First-principles data

r2SCAN predicts that Cd$_{3}$STe$_{2}$ (space group Cm) (biaxially strained by -2.4% in the (001) plane) has a cell length a of 18.96 Å, a b of 4.375 Å, a lattice parameter c of 9.192 Å, a mass density of 5.589 g cm⁻³, a mean distance to the closest neighbouring atom of 2.652 Å and a d$_{min}$(S–first shell) of 2.542 Å.
B3LYP predicts that RuSe$_{2}$ (ruthenium diselenide) (space group Pnnm) has a theoretical direct band gap of 2.317 eV.